Simulation summary

Within r2SCAN+U, O3-sodium cobalt oxide is found to have a formation energy of -1.5 eV per atom.
Within perturbation theory (r2SCAN), As1 Mg1 P1 Sn1 in I2_12_12_1 is found to have an electronic permittivity, as AMSET was given it of 8.9.
Within r2SCAN+rVV10, potassium sodium gallium arsenide (K2NaGaAs2) in Ibam is found to have a magnetic moment of 0.0 μB per atom.
Within r2SCAN+rVV10, cristobalite-type BAsO4 in I-4 is found to have a formation energy of -1.8 eV per atom.
neodymium gallium oxide (Nd3GaO6) in Cmc2_1 was studied in r2SCANh, where its formation energy equals -3.3 eV per atom.
Within DFT-r2SCAN, barium zirconium sulfide (Ba6ZrS8) in Fm-3m is found to have a density of 3.91 g/cm³, an energy above competing phases of 33 meV/atom and a cohesive energy of 5.07 eV/atom.
Within r2SCAN+rVV10, rubidium gold phosphide (Rb3Au3P2) in R-3m is found to have a magnetic moment of 0.0 μB per atom.
ScAlCO in P63mc was studied in AMSET without the carriers' screening of phonons (r2SCAN's bands fitted to HSE06's, with spin-orbit coupling), where its share of polar phonons in the pure crystal's scattering of electrons at 900 K equals 97 %, its ratio of the best axis's peak power factor with electrons at 900 K by AMSET to the worst axis's at that doping equals 30.1, its peak power factor with electrons at 900 K by AMSET along the best axis equals 36.8 μW/(cm K²), its conductivity with 10¹⁹ electrons per cm³ at 900 K by AMSET equals 14 S/cm and its mobility with 10¹⁹ electrons per cm³ at 900 K by AMSET equals 9 cm²/(V s).
Within r2SCAN+rVV10, BaGa12O19 in P63/mmc is found to have a volume of 10 Å³ per atom.
A (131)-oriented surface of chromium boride (Cr2B3) in Cmcm (spin polarization neglected) was studied in DFT (LDA), where its surface energy equals 2.5 J/m².
Ni1 O9 S3 in Cc was studied in r2SCAN+U, where its bulk modulus equals 30 GPa.
In the lab, Al2SiO5 (Pnma) shows a formation enthalpy of -2587.8 kJ/mol (sillimanite, 298 K). sillimanite (Al2SiO5) in Pnma was studied in DFT-r2SCAN, where its formation energy equals -3.2 eV per atom.
In the lab, CaWO4 (I41/a) shows an electronic permittivity of 3.65 (scheelite, in the basal plane). Within DFT-r2SCAN, scheelite calcium tungstate is found to have an electronic permittivity by r2SCAN of 3.66.
Within DFT-HSE06, zinc-blende GeSi in F-43m is found to have a strongest Raman line above 50 cm⁻¹ in HSE06 of 423 cm⁻¹, a scattering efficiency of the strongest Raman line above 50 cm⁻¹ in HSE06 of 8603.2 10⁻⁹ per cm and steradian, a scattering efficiency of all the Raman lines above 50 cm⁻¹, longitudinal ones aside, in HSE06 of 8603.2 10⁻⁹ per cm and steradian and a share of the strongest Raman line in the spectrum's area, in HSE06 of 100 %.
Within G0W0 with spin-orbit coupling, TlLaTe2 in R-3m is found to have a theoretical band gap of 1.4 eV.
Measurements on AlSb (F-43m) find a thermal conductivity of 0.6 W/(cm K), or 60 W/(m K) (298 K, lattice part). Within Boltzmann equation in r2SCAN+rVV10, zincblende aluminum antimonide is found to have a share of the lattice thermal conductivity that is tunnelling between modes at 300 K by the Boltzmann equation in r2SCAN of 0.56 %, a ratio of the best direction's lattice thermal conductivity to the worst's at 300 K by the Boltzmann equation in r2SCAN of 1.00, a lattice thermal conductivity in its worst direction at 300 K by the Boltzmann equation in r2SCAN of 56.30 W/(m K), a mean width of the phonons, as a share of their frequency, in r2SCAN with dispersion forces at 300 K of 0.2 % and a mean lattice thermal conductivity at 300 K by the Boltzmann equation in r2SCAN of 56.30 W/(m K).
Within r2SCAN+rVV10, Bi3TeS2 in P-3m1 is found to have a bulk modulus of 35 GPa.
In experiments on BaTiO3 (tetragonal, P4mm), the density is 6.01 g/cm³ (single crystal). Within DFT-r2SCAN, rhombohedral BTO is found to have a density of 5.94 g/cm³, an energy above competing phases of -41 meV/atom and a cohesive energy of 6.46 eV/atom.
YCuOSe in P4/nmm was studied in DFT-r2SCAN, where its formation energy equals -2.2 eV per atom.
CoPt3 in Pm-3m was studied in DFT-r2SCAN, where its density equals 18.44 g/cm³, its energy above competing phases equals -4 meV/atom, its cohesive energy equals 5.58 eV/atom and its states at Fermi level equals 0.79 per eV per atom.
tetragonal palladium sulfide was studied in DFT-r2SCAN, where its lattice thermal conductivity along a at 300 K by the Boltzmann equation in r2SCAN equals 23.61 W/(m K), its lattice thermal conductivity along b at 300 K by the Boltzmann equation in r2SCAN equals 23.61 W/(m K), its lattice thermal conductivity along c at 300 K by the Boltzmann equation in r2SCAN equals 18.15 W/(m K), its free path beyond which half of the heat is carried at 300 K by the Boltzmann equation in r2SCAN equals 151.0 nm, its mean lattice thermal conductivity with one isotope of each element at 300 K by the Boltzmann equation in r2SCAN equals 23.87 W/(m K) and its share of the heat-carrying phonons' scattering that is by four-phonon collisions at 300 K by the Boltzmann equation in r2SCAN equals 13.6 %.
Within r2SCAN, with independent particles, Zn in Fm-3m is found to have a film's extinction coefficient k at 365 nm of 3.97 and a film's refractive index n at 365 nm of 1.22.
Within r2SCAN+rVV10, potassium scandium molybdate (KScMo2O8) in P-3m1 is found to have a magnetic moment of 0.0 μB per atom.
Within DFT-r2SCAN, a (10-14)-oriented surface of P1 S1 Sc2 in R-3m is found to have a surface energy of 0.8 J/m².